Calculated properties

Q: What does r2SCAN+D3(BJ) give for a nanosheet of monoclinic W2Mo3S4Se6 [Cm, No. 8] (2 layers) (remark: doubtful)?
A: The conduction band minimum below the vacuum level is 4.02 eV.

Task: estimate the DFT (LDA) result for Se substituting for O (site 3 of 4) in Y5Ge2O12 [C2/m] (1 in 24).
Answer: density of electronic states g(E) within roughly 0.4 eV on either side of the Fermi level 0.000 states/eV per atom

Q: What does SOGGA give for monoclinic Ni3Te2Se4(010) [C2/m, No. 12] (7.3 Å film)?
A: The density of electronic states g(E) within roughly 0.2 eV on either side of the Fermi level is 0.569 states/eV per atom.

Q: What does DFT-PBEsol give for W(Sc) (site 2 of 2) in rhombohedral Sc4C2Bi [R-3m, No. 166] (25% W)?
A: The density of electronic states g(E) within roughly 0.4 eV on either side of the Fermi level is 0.629 states/eV per atom.

Task: estimate the SevenNet-0 (machine-learned potential) result for cubic Ni4CuSe8 [F-43m, No. 216].
Answer: polycrystalline longitudinal sound velocity 3.437 km/s, transverse sound velocity vt of the polycrystalline aggregate 1.413 km/s and Debye temperature (elastic) 176.7 K

Task: estimate the hybrid DFT (HSE06) result for the (100) surface of Cs2AgAuCl2Br4 [I4/mmm] (15.1 Å film).
Answer: calculated Eg^dir 1.928 eV

Task: estimate the hybrid DFT (HSE06) result for Mn(Ru) in tetragonal YRu2Ga2B [P4/mmm, No. 123] (1 in 8).
Answer: density of electronic states g(E) within roughly 0.4 eV on either side of the Fermi level 0.287 states/eV per atom

Task: estimate the DFT (LDA) result for tetragonal B5N4P(100) [I-4, No. 82] (6.0 Å film).
Answer: valence band maximum below the vacuum level 5.49 eV